We ran r2SCAN on BaGa2Si2O8 (C2/c) and found that its cell parameter a is 13.497 Å, its unit cell dimension b is 13.243 Å, its cell parameter along the c axis is 8.750 Å and its crystallographic angle β is 100.86 °.